Simulation summary

1. hydroxylated m-ZrO₂(1̄11) slab with 4.5 bridge-bonded OH per nm² of surface, C atom (in C9H17N2O3Zr; bonded to H, O and 2 C; one of 2 alike) of the adsorbed product of the step O-Zr(C5H5)(NMe2)2* + O3 → O-Zr(NMe2)2(C5H5O3)* (earlier: ZrCp(NMe2)3 binds at O-H and loses NMe2 as HNMe2), at a coverage of 0.75/nm²: r2SCAN ΔSCF on r2SCAN+rVV10 geometries (remark: its lab check passed, but had no case like this; the product may have lower forms) C 1s binding energy (referenced to the vacuum level of the adsorbate-free surface, calibrated to one measured line) 291.05 eV
2. Ru(0001)-(2×2) with 0.25 ML of O in hcp sites, C atom (bonded to 3 H and C) of intact adsorbed BuSH, at a coverage of 0.99/nm²: r2SCAN ΔSCF on r2SCAN+rVV10 geometries (remark: its lab check passed, but had no case like this) C 1s core-level binding energy relative to EF (calibrated against one experimental peak) 284.30 eV
3. α-cristobalite SiO2(101) with 4.9 single silanols per nm², C atom (in a molecule with no bond to the surface; bonded to 2 H, C and S) of intact adsorbed HexSH, coverage 0.61 per nm²: PBEsol ΔSCF on r2SCAN+rVV10 geometries (remark: its lab check passed, but had no case like this) C 1s binding energy (referenced to the vacuum level of the adsorbate-free surface, calibrated to one measured line) 290.81 eV
4. bare RuAl(110), C atom (bonded to H and 2 C, and to 2 Ru of the surface) of intact adsorbed Ru(EtCp)2, coverage 1.00 per nm²: RPBE ΔSCF on r2SCAN+rVV10 geometries (remark: its lab check passed, but had no case like this; partly dissociated, with a bond stretched by over 18%; at best metastable, as a reacted form is lower) C 1s core-level binding energy relative to EF (calibrated against one experimental peak) 284.62 eV
5. bare Rh(111), C atom (in CH3; bonded to 3 H, and to 3 Rh of the surface) of reacted GaMe3 (split into CH3Ga (on Rh) and 2 × CH3 (on Rh)), coverage 1.01 per nm²: r2SCAN ΔSCF on r2SCAN+rVV10 geometries (remark: its lab check passed, but had no case like this; other products may be lower) C 1s core-level binding energy relative to EF (calibrated against one experimental peak) 284.06 eV
6. β-Si3N4(0001) with 6.0 NH2 and 6.0 NH per nm², C atom (in C13H17HfO; bonded to 3 C and Hf; one of 2 alike) of the adsorbed product of the step N-H* + Hf(MeCp)2Me(OMe) → N-Hf(MeCp)2(OMe)* + CH4, coverage 0.67 per nm²: HSE06 ΔSCF on r2SCAN+rVV10 geometries (remark: its lab check passed, but had no case like this; the product may have lower forms) C 1s binding energy (referenced to the vacuum level of the adsorbate-free surface, calibrated to one measured line) 289.17 eV
7. H-terminated Si(110) (one H per top-layer Si atom), C atom (in C2H5O2; bonded to H, 2 O and C) of reacted acetic acid (turned into C2H5O2 (with H from the slab, on Si)), at a coverage of 0.80/nm²: PBEsol ΔSCF on r2SCAN+rVV10 geometries (remark: other products may be lower) C 1s binding energy (referenced to the vacuum level of the adsorbate-free surface, calibrated to one measured line) 292.54 eV
8. clean NiSi(010) slab (Miller indices referred to the Pnma cell with b shortest), C atom (bonded to 3 H and Zn, and to Ni of the surface) of intact adsorbed ZnMe2, at a coverage of 0.89/nm²: r2SCAN ΔSCF on r2SCAN+rVV10 geometries (remark: its lab check passed, but had no case like this; the thin slab distorts; the surface is metastable, as it has a lower form; at best metastable, as a reacted form is lower) C 1s core-level binding energy relative to EF (calibrated against one experimental peak) 283.15 eV
9. bare (1̄11) surface of monoclinic HfO₂, C atom (in C4H10N; bonded to 3 H and C; one of 3 alike) of reacted SiH2(NHtBu)2 (split into C4H12NSi (on Hf and O) and C4H10N (on Hf)), at a coverage of 0.76/nm²: HSE06 ΔSCF on r2SCAN+rVV10 geometries (remark: its lab check passed, but had no case like this; other products may be lower) C 1s binding energy (referenced to the vacuum level of the adsorbate-free surface, calibrated to one measured line) 289.96 eV
10. pristine TiN(100), C atom (in C5H5; bonded to H and 2 C; one of 3 alike) of the adsorbed product of the step RuCp2 → Ru(C5H5)* + C5H5*, at a coverage of 0.86/nm²: RPBE ΔSCF on r2SCAN+rVV10 geometries (remark: its lab check passed, but had no case like this; the product may have lower forms) C 1s core-level binding energy relative to EF (calibrated against one experimental peak) 284.43 eV
11. uncovered (110) face of molybdenum, C atom (in C4H9S; bonded to 2 H and 2 C; the lower in binding energy of 2 such) of reacted BuSH (split into C4H9S (on Mo) and H (on Mo)), at a coverage of 0.89/nm²: PBEsol ΔSCF on r2SCAN+rVV10 geometries (remark: its lab check passed, but had no case like this; other products may be lower) C 1s core-level binding energy relative to EF (calibrated against one experimental peak) 284.80 eV
12. uncovered (110) face of tungsten, C atom (bonded to H and 2 C, and to W of the surface; C-C 1.44 to 1.46 Å, C-surface W 2.51 Å) of intact adsorbed pyridine, at a coverage of 0.88/nm²: RPBE ΔSCF on r2SCAN+rVV10 geometries (remark: its lab check passed, but had no case like this) C 1s core-level binding energy relative to EF (calibrated against one experimental peak) 284.55 eV
13. gaseous tetrakis(ethylmethylamido)hafnium (Hf(NEtMe)4), C atom (bonded to 3 H and C; one of 4 alike), isolated gas-phase molecule: HSE06 ΔSCF on r2SCAN+rVV10 geometries (remark: its lab check passed, but lacked some of these elements) C 1s binding energy (referenced to the vacuum level, calibrated to one measured line) 290.11 eV, C 1s CLS relative to C coordinated to 4 H in an isolated CH₄ molecule -0.73 eV
14. pristine AlN(101̄0), C atom (bonded to H and 2 C, and to Al of the surface; one of 2 alike) of intact adsorbed RuCp2, at a coverage of 1.08/nm²: r2SCAN ΔSCF on r2SCAN+rVV10 geometries (remark: its lab check passed, but had no case like this; partly dissociated, with a bond stretched by over 18%) C 1s binding energy (referenced to the vacuum level of the adsorbate-free surface, calibrated to one measured line) 289.46 eV
15. distorted form of the adsorbate-free c-TaN(100) surface, C atom (bonded to 3 H and C) of intact adsorbed acetic acid, at a coverage of 0.65/nm²: RPBE ΔSCF on r2SCAN+rVV10 geometries (remark: its lab check passed, but had no case like this; the thin slab distorts; the surface is metastable, as it has a lower form; the slab is probably too thin, so it may be 0.4 eV off; at best metastable, as a reacted form is lower) C 1s core-level binding energy relative to EF (calibrated against one experimental peak) 285.86 eV
16. hydroxylated α-Al₂O₃(0001) slab carrying 15.3 bridging OH groups per square nanometer of surface, C atom (in C3H7Cl2Si; bonded to 2 H and 2 C) of the adsorbed product of the step O-H* + Si(nPr)Cl3 → O-Si(nPr)Cl2* + HCl, at a coverage of 0.73/nm²: PBEsol ΔSCF on r2SCAN+rVV10 geometries (remark: its lab check passed, but had no case like this; the product may have lower forms) C 1s binding energy (referenced to the vacuum level of the adsorbate-free surface, calibrated to one measured line) 288.94 eV